| formula | space group | functional | result |
|---|---|---|---|
| monoclinic YbSbO₄ | #13 | r2SCAN meta-GGA | calculated energy gap 0.9 eV |
| CsNiO2 | C2/c | r²SCAN+U | volume 20 Å3/atom |
| YPd | Pm-3m | r2SCAN meta-GGA | elastic shear modulus 33 GPa; Young's modulus 90 GPa |
| tetragonal LiCsCl₂ | #115 | r²SCAN+rVV10 | crystal density 3.24 g/cm3; energy above the lowest-energy combination of other phases 25 meV atom⁻¹; cohesive energy 3.47 eV per atom |
| K7Mn2O6Br3 | P-6 | r2SCAN meta-GGA | volume 30 Å3/atom |
| tetragonal MoNa₂O₄ | #122 | r2SCAN meta-GGA | bulk modulus B_0 32 GPa |
| orthorhombic CdErCsTe₃ | #63 | GGA-PBE | E_form -1.1 eV per atom |
| K2CoFeO4 | Pc | r²SCAN+U | E_form -1.6 eV per atom |